{"formula": "(0001) Y6MoO12 surface", "sg": "#148", "case": "terminated by 3 O, with 3 O and 3 Y beneath, from the bulk band edges", "xc": "HSE06 hybrid DFT", "ionisation energy [eV]": 7.01}